{"compound": "Sc2HfB6", "space_group": "P6/mmm", "system": "spin-orbit: if heavy", "method": "the Boltzmann equation for a metal (on r2SCAN's electron-phonon coupling, with PBEsol's spin-orbit correction)", "ρ_ph(300 K) from r2SCAN with any SOC correction [μΩ-cm]": 9.86, "e-ph-limited resistivity at 300 K, minimised over current direction [μΩ-cm]": 9.57, "electrical resistivity anisotropy ratio (max/min)": 1.10, "electron λ_mfp (300 K, r2SCAN, any SOC correction applied) [nm]": 14.5, "τ_Drude (300 K, r2SCAN, SOC-corrected where applicable) [fs]": 19.8, "electrical resistivity of a square nanowire 8 nm wide at 300 K (r2SCAN, with any SOC correction) [μΩ-cm]": 22.7}
{"compound": "rhombohedral Bi2Te3", "space_group": "R-3m", "system": "temperature: 300", "method": "r2SCAN+rVV10", "lattice thermal conductivity along the most conductive direction at 300 K (BTE, r2SCAN) [W/mK]": 2.21, "average LTC at 300 K excluding isotope scattering, from r2SCAN Boltzmann transport calculations [W/mK]": 1.73, "four-phonon contribution to the total scattering rate of heat-carrying phonons at 300 K (BTE, r2SCAN) [%]": 8.8, "κ-weighted median phonon MFP (r2SCAN, BTE, 300 K) [nm]": 23.7, "κ_lat along the a axis at 300 K from the phonon Boltzmann equation in r2SCAN [W/mK]": 2.21, "lattice thermal conductivity along the b axis at 300 K (BTE, r2SCAN) [W/mK]": 2.21, "measured": "thermal conductivity 1.45 W/(m K) (single crystal, in the basal plane)"}
{"compound": "LiTaNb2HO3", "space_group": "P4/mmm", "method": "DFT (r2SCAN)", "mean atomic volume [Å³/atom]": 10.0}
{"compound": "Pt5P5HS5Cl2", "space_group": "Cc", "method": "DFT (r2SCAN)", "mean atomic volume [Å³/atom]": 20.7}
{"compound": "LiTi3N4", "space_group": "C2/m", "method": "DFT (r2SCAN)", "formation energy [eV per atom]": -1.74}
{"compound": "Cs5V2Se6", "space_group": "C2/m", "method": "DFT (PBEsol)", "formation energy [eV per atom]": -1.02}
{"compound": "Sc4Zr5", "space_group": "P6/mmm", "method": "DFT (r2SCAN)", "spin polarization of the current (negative for minority spin) [%]": 0.00, "smallest principal value of the plasma frequency tensor [eV]": 2.13, "max. eigenvalue of the ω_p tensor [eV]": 2.20, "ρ × λ [10⁻¹⁶ Ω m²]": 26.1, "(ρλ)_min (best transport axis) [10⁻¹⁶ Ω m²]": 23.8, "(ρλ)_max (worst axis) [10⁻¹⁶ Ω m²]": 32.6}
{"compound": "SnS", "space_group": "R3m", "system": "(11-20) face", "method": "r2SCAN+rVV10", "remark": "perhaps lowered by a distortion", "γ_surf [J/m²]": 0.29}
{"compound": "Nb3V3O8", "space_group": "P21/m", "method": "r2SCANh", "maximum magnetic moment on an individual atom [μ_B]": 2.19, "μ_0M [T]": 0.00, "energy gain of the FM state over the most stable alternative spin configuration [meV per magnetic atom]": -95}
{"compound": "CdZnTe2", "space_group": "I-42d", "method": "hybrid DFT (HSE06)", "calculated minimum direct band gap [eV]": 1.88}
{"compound": "HfIr", "space_group": "P21/m", "system": "no spin", "method": "DFT (r2SCAN)", "mean atomic volume [Å³/atom]": 17.6}
{"compound": "beta-Ag2MoO4", "method": "r2SCAN+U", "G [GPa]": 11, "modulus of elasticity [GPa]": 32}
{"compound": "Ag4MgBeSi2Se8", "space_group": "P-4", "system": "donors: 10, acceptors: 10, bias: 0.3", "method": "Kwant, on bands from HSE06 with spin-orbit coupling", "tunnelling current at a reverse bias of 0.3 V [log₁₀ of A/cm²]": 3.1, "tunnelling resistance at zero bias [log₁₀ of Ω cm²]": -2.2, "forward peak current density of the tunnel junction [log₁₀ of A/cm²]": 0.4}
{"compound": "Be2SiS4", "space_group": "I-42m", "method": "hybrid DFT (HSE06)", "calculated bandgap [eV]": 3.78}
{"compound": "TiWP4", "space_group": "Cm", "method": "DFT (r2SCAN)", "calculated bandgap [eV]": 0.00}
{"compound": "tetragonal CeC2", "space_group": "I4/mmm", "method": "DFT (r2SCAN)", "incompressibility [GPa]": 82}
{"compound": "Cs2HfO3", "space_group": "Cmcm", "system": "temperature: 300", "method": "Boltzmann equation in PET-MAD, on a structure that the potential relaxed and DFT didn't", "mean phonon thermal conductivity κ_ph at 300 K from the Peierls-Boltzmann equation with a learned interatomic potential [W/mK]": 1.40, "lattice thermal conductivity (LTC) along the highest-LTC direction, MLFF-based BTE, 300 K [W/mK]": 2.66, "LTC in the most thermally resistive direction at 300 K from the phonon Boltzmann equation with MLIP force constants [W/mK]": 0.74, "ratio of maximum to minimum directional lattice thermal conductivity at 300 K from the Boltzmann transport equation with a machine learning interatomic potential": 3.59, "Tr(κ_L)/3 of the isotope-pure crystal at 300 K from the phonon Boltzmann equation with an ML interatomic potential [W/mK]": 1.41, "average phonon linewidth-to-frequency ratio at 300 K from the Boltzmann transport equation with a machine-learned interatomic potential [%]": 5.00}
{"compound": "Be2SiO4", "space_group": "I-42d", "system": "temperature: 300, grain: 20", "method": "DFT (r2SCAN)", "lattice thermal conductivity along the most conductive direction at 300 K (BTE, r2SCAN) [W/mK]": 85.63, "average LTC at 300 K excluding isotope scattering, from r2SCAN Boltzmann transport calculations [W/mK]": 86.28, "four-phonon contribution to the total scattering rate of heat-carrying phonons at 300 K (BTE, r2SCAN) [%]": 2.0, "κ-weighted median phonon MFP (r2SCAN, BTE, 300 K) [nm]": 124.4, "κ_lat along the a axis at 300 K from the phonon Boltzmann equation in r2SCAN [W/mK]": 85.63, "lattice thermal conductivity along the b axis at 300 K (BTE, r2SCAN) [W/mK]": 85.63}
{"compound": "La7Mo7O30", "space_group": "R3", "method": "r2SCAN+U", "remark": "the magnetic order is undecided", "maximum magnetic moment on an individual atom [μ_B]": 0.45, "μ_0M [T]": 0.06, "energy gain of the FM state over the most stable alternative spin configuration [meV per magnetic atom]": 0.0}
{"compound": "LiZrIrSn", "space_group": "F-43m", "method": "r2SCANh", "formation energy [eV per atom]": -0.93}
{"compound": "Sr2LaTa3O11", "space_group": "Pn-3", "method": "PBE0", "calculated bandgap [eV]": 2.69}
{"compound": "Zr10Co5Ir4CuSn2Bi8", "space_group": "P-4", "method": "hybrid DFT (HSE06)", "calculated minimum direct band gap [eV]": 1.23}
{"compound": "YBi2AlO6", "space_group": "R3", "method": "DFT (r2SCAN)", "mean atomic volume [Å³/atom]": 13.5}
{"compound": "GaAl2P3", "space_group": "R3m", "method": "hybrid DFT (HSE06)", "calculated minimum direct band gap [eV]": 2.87, "calculated fundamental gap including spin–orbit effects [eV]": 2.53}